DFT results

v2-sregTM predicts that the (10-10) surface of V2W (space group P-3m1, #164) (14.7-Å-thick slab) has an electron work function of 4.03 eV.
N12 predicts that a nanosheet of Zr2SSeTe2 (space group Pm, #6) (3L) (remark: doubtful) has an electron work function of 4.52 eV.
PBEsol gives the (010) surface of MnCu2Zn6 (space group C2/m, #12) (3.8-Å-thick slab) (remark: not the ground state) an electron work function of 4.27 eV.
mTASK gives the (11-20) surface of Au2SbTe (space group R-3m, #166) (8.1-Å-thick slab) an electron work function of 4.50 eV.
r2SCAN predicts that the (110) surface of MgHfIr2 (space group P4/mmm, #123) (4.5-Å-thick slab) has an electron work function of 4.27 eV.
PBEsol predicts that the (10-10) surface of ThNiAl (space group P-62m) (6.0 Å film) has an electron work function of 3.01 eV.
r2SCAN+SOC predicts that the (10-10) surface of Ta2AlC MAX phase (8.0-Å-thick slab) has an electron work function of 4.29 eV.
r2SCAN predicts that the (100) surface of IrCo7Ni2 (space group C2/m, #12) (6.2-Å-thick slab) has an electron work function of 4.51 eV.
HSE06 gives the (010) surface of In2Au2Sn (space group P21/m, #11) (9.4-Å-thick slab) an electron work function of 4.38 eV.
r2SCAN gives the (110) surface of PtAu4Ag4 (space group I4/mmm, #139) (12.1-Å-thick slab) an electron work function of 4.72 eV.
PBEsol predicts that the (11-20) surface of Ti3NiS6 (space group R-3, #148) (5.8-Å-thick slab) has an electron work function of 5.25 eV.
PBEsol predicts that a (110)-oriented film of Cu8Sb (≈11-Å-thick layer) has an electron work function of 4.69 eV.
HSE06 gives the (110) surface of Ti2Nb2CN3 (space group P4mm, #99) (4.3-Å-thick slab) an electron work function of 2.72 eV.
LDA gives the (10-10) surface of ScAgSn (space group P63mc, #186) (7.9-Å-thick slab) an electron work function of 4.72 eV.
PBEsol predicts that the (001) surface of PuSi (plutonium monosilicide) (space group Pnma, #62) (11.2-Å-thick slab) has an electron work function of 3.50 eV.
r2SCAN+SOC gives the (100) surface of ThRuSi3 (space group I4mm, #107) (4.2-Å-thick slab) an electron work function of 4.24 eV.
r2SCAN+SOC predicts that the (101) surface of Sc2NbSi2 (space group P4/mbm, #127) (13.0-Å-thick slab) has an electron work function of 3.64 eV.
r2SCAN predicts that the (100) surface of Ti3Co (space group Imm2, #44) (8.6-Å-thick slab) has an electron work function of 3.56 eV.
PBEsol gives a (11-20)-oriented film of NbInS2 (approximately 8 Å thick, with Sb on the outermost Nb sites) an electron work function of 4.60 eV.
r2SCAN predicts that the (001) surface of WMo2O6 (space group P42/mnm, #136) (16.2-Å-thick slab) has an electron work function of 3.79 eV.
PBEsol predicts that the (100) surface of LaPt2B2C (space group I4/mmm) (9.6 Å film) has an electron work function of 4.28 eV.
r2SCAN gives the (001) surface of Hf5NbRu6 (space group Immm, #71) (6.8-Å-thick slab) an electron work function of 4.39 eV.
BLYP predicts that a chromium-on-tin substitution in a sheet of WSnS4 (1 out of 6) has an electron work function of 5.61 eV.
PBEsol gives a (110)-oriented film of Ba2SrZn (approximately 8 Å thick, with La on the outermost Ba sites) an electron work function of 2.81 eV.